DFT results

crystal; case; functional; remark; result
gaseous VHEt3; name: triethylhydridovanadium; B2GP-PLYP-D3(BJ)//ωB97X-D3(BJ); "not checked against measurements; spin-contaminated"; anion vertical detachment energy 1.88 eV
gaseous Cr(CO)5(NCMe); name: (acetonitrile)pentacarbonylchromium; PBE0-D3(BJ)//ωB97X-D3(BJ); not checked against measurements; vertical detachment energy of the anion (weakly bound fragments) 2.88 eV
gaseous ZrF4(NCMe); name: (acetonitrile)tetrafluorozirconium; B2GP-PLYP-D3(BJ)//ωB97X-D3(BJ); not checked against measurements; anion vertical detachment energy (after anion rearrangement) 3.00 eV